Simulation summary

According to r²SCAN, Ca6In5Ge (Cmmm) has a 3d-projected local density of states at the Fermi level per eV per calcium atom of 0.26, a 5s-projected local density of states at the Fermi level per eV per indium atom of 0.046, a 5p-projected local density of states at the Fermi level per eV per indium atom of 0.45, a 4s-projected local density of states at the Fermi level per eV per germanium atom of 0.030 and a 4p-projected local density of states at the Fermi level per eV per germanium atom of 0.51.

At the r²SCAN level, Zr4N5 (I4/m) shows an unscreened free-carrier plasma energy ħω_p of 3.46 eV, a smallest eigenvalue of the unscreened plasma frequency tensor of 3.31 eV, an energy of the lowest plasmon mode of 1.46 eV, a transparency window width above the plasmon energy of 0.61 eV, a solar absorptance at zero transmittance of 64 % and a VLT (10 nm film) of 65 %.

According to r2SCAN+U, Sr3Fe2GaO9 (P-3m1) has a number of 2p electrons per oxygen atom in filled states of 5.1 and a centroid of the occupied O 2p PDOS (EF = 0) of -2.32 eV.

According to r²SCAN, Zn6InGa2 (P4/mmm) has a stiffness coefficient c11 of 114 GPa, a stiffness coefficient c12 of 39.8 GPa, a stiffness coefficient c13 of 52.2 GPa, a stiffness coefficient c33 of 104 GPa, a stiffness coefficient c44 of 13.1 GPa and a stiffness coefficient c66 of 4.8 GPa.

At the r²SCAN level, ThCd2 (P6/mmm) shows a C_abs/V of a small sphere in water (400–700 nm) of 17 μm²/μm³ and a C_abs/V of a small sphere in water (700–1350 nm) of 3.7 μm²/μm³.

According to r²SCAN, VMn5Ga2 (I4/mmm) has a closest Mn–Mn contact distance of 2.64 Å, a distance between the nearest vanadium and manganese atoms of 2.64 Å and a distance between the nearest manganese and gallium atoms of 2.66 Å.

According to r2SCAN+U shifted to the HSE06 gap, CdFeNpO6 (P4_2nm) has a no(589 nm) of 2.58 and a refractive index for 589 nm light polarised parallel to the c-axis of 2.63.

According to HSE, KZn2TlSb2 (P-3m1) has a computed smallest valence-to-conduction band separation at the same k-point of 1.18 eV, a computed Eg (with SOC) of 0.69 eV and a computed direct band gap with SOC of 1.05 eV.